When Ag6 Au8 Pt1 in R3̄ is calculated with PET-OMAD-S (machine-learned potential) (remark: without LO-TO splitting), the top optical phonon is 181 cm⁻¹. When MnFe3Co in Cmmm is calculated with r2SCAN (remark: doubtful; without LO-TO splitting), the top optical phonon is 347 cm⁻¹.